DFT results

* a-In-Ga-O (cation ratio In:Ga = 1:2), O atom (bonded to 3 Ga; 3.85 Å from the defect) at interstitial H (charge -1; as H on metal; nearest metals Ga at 1.7 Å, In at 2.1 Å, Ga at 2.5 Å, Ga at 3.1 Å and Ga at 3.4 Å): LAK on r²SCAN geometries (remark: such values missed their lab check; a learned potential made the glass; usually not the lowest form at this charge) ¹⁷O quadrupole coupling constant (C_Q) 5.59 MHz
* Be-Sn codoped zincblende GaN with 25% and 25% of the cations replaced, respectively, stress-free, Ga$_{24}$Be$_{12}$Sn$_{12}$N$_{48}$ SQS supercell, one configuration: DFT (LDA) (remark: the same calculation in HSE06 missed its lab check) calculated band gap (counting any defect levels) 1.16 eV